1. Ba4Hf3SnO12 (space group P4/mmm): r²SCAN D_calc 8.012 g/cc, mean nearest-neighbour distance 2.249 Å, lattice parameter along the a axis 4.171 Å, lattice constant c 16.62 Å, ⟨dNN⟩ (Sn site, 4-fold coordination) 2.067 Å
2. Ba2CaS3 (space group Immm): PBEsol D_calc 3.956 g/cc, mean nearest-neighbour distance 2.981 Å, lattice parameter along the a axis 4.292 Å, unit-cell edge length b 6.175 Å, lattice constant c 13.01 Å, ⟨dNN⟩ (Ca site, 6-fold coordination) 2.961 Å
3. Ca2Au2AsP (space group C2/m): PBEsol D_calc 7.638 g/cc, mean nearest-neighbour distance 2.671 Å, lattice parameter along the a axis 17.36 Å, unit-cell edge length b 4.309 Å, lattice constant c 7.461 Å, conventional unit cell angle β 115.4 degrees
4. InAlPAs (space group Pmc21): r²SCAN D_calc 4.256 g/cc, mean nearest-neighbour distance 2.454 Å, lattice parameter along the a axis 4.058 Å, unit-cell edge length b 7.078 Å, lattice constant c 6.730 Å, ⟨dNN⟩ (As site, 4-fold coordination) 2.531 Å
5. NiPd3In4 (space group Im-3m): r²SCAN D_calc 10.22 g/cc, mean nearest-neighbour distance 2.806 Å, lattice parameter along the a axis 6.480 Å, mean Pd–neighbor distance (8 nearest neighbors) 2.806 Å, mean Ni–neighbor distance (8 nearest neighbors) 2.806 Å
6. KGaSi (space group P63/mmc): HSE06 D_calc 2.763 g/cc, mean nearest-neighbour distance 2.818 Å, lattice parameter along the a axis 4.164 Å, lattice constant c 10.96 Å, ⟨dNN⟩ (K site, 12-fold coordination) 3.646 Å
7. cubic MgRbCl3: HSE06 D_calc 2.833 g/cc, mean nearest-neighbour distance 2.719 Å, lattice parameter along the a axis 5.022 Å, ⟨dNN⟩ (Rb site, 12-fold coordination) 3.551 Å; vs measured: MgRbCl3 (6H, P63/mmc): density = 2.77 g/cm³ (single crystal)
8. Mg3CdO4 (space group P-6m2): HSE06 D_calc 4.172 g/cc, mean nearest-neighbour distance 2.061 Å, lattice parameter along the a axis 3.622 Å, lattice constant c 8.733 Å, ⟨dNN⟩ (Cd site, 5-fold coordination) 2.189 Å
9. MgSiN2 (space group R-3m): HSE06 D_calc 2.537 g/cc, mean nearest-neighbour distance 1.746 Å, lattice parameter along the a axis 3.361 Å, lattice constant c 16.14 Å, ⟨dNN⟩ (Si site, 2-fold coordination) 1.583 Å; vs measured: MgSiN2 (Pna21): density = 3.12 g/cm³ (X-ray density, X-ray powder diffraction)
10. La4Pt2Cu5Ag (space group Fmm2): r²SCAN D_calc 8.733 g/cc, mean nearest-neighbour distance 2.687 Å, lattice parameter along the a axis 7.794 Å, unit-cell edge length b 8.585 Å, lattice constant c 15.59 Å, mean Cu–neighbor distance (3 nearest neighbors) 2.497 Å
11. AlSeF (space group C2/m): r²SCAN+D3(BJ) D_calc 3.603 g/cc, mean nearest-neighbour distance 1.947 Å, unit-cell edge length b 3.723 Å, lattice constant c 5.246 Å, conventional unit cell angle β 112.5 degrees, average first-shell bond length around the Al site 1.707 Å
12. Cs2ZrBrCl5 (space group Cm): r²SCAN D_calc 3.500 g/cc, mean nearest-neighbour distance 2.763 Å, lattice parameter along the a axis 12.86 Å, unit-cell edge length b 7.397 Å, lattice constant c 6.126 Å, conventional unit cell angle β 90.62 degrees
13. LiAuAl2S4 (space group I-4): r²SCAN D_calc 3.957 g/cc, mean nearest-neighbour distance 2.313 Å, lattice parameter along the a axis 5.583 Å, lattice constant c 10.39 Å, ⟨dNN⟩ (Au site, 4-fold coordination) 2.519 Å
14. rock-salt AlP (space group Fm-3m): r²SCAN D_calc 2.994 g/cc, mean nearest-neighbour distance 2.524 Å, lattice parameter along the a axis 5.047 Å, shortest Al nearest-neighbor distance 2.524 Å; vs measured: AlP (F-43m): density = 2.38 g/cm³ (298 K)
15. Sc2AsSe (space group Pmmn): PBEsol D_calc 5.101 g/cc, mean nearest-neighbour distance 2.664 Å, lattice parameter along the a axis 3.830 Å, unit-cell edge length b 5.395 Å, lattice constant c 7.682 Å, ⟨dNN⟩ (Sc site, 6-fold coordination) 2.708 Å
16. B3AlPSb3 (space group R3m): r²SCAN D_calc 5.022 g/cc, mean nearest-neighbour distance 2.270 Å, lattice parameter along the a axis 3.722 Å, lattice constant c 37.69 Å, ⟨dNN⟩ (B site, 4-fold coordination) 2.262 Å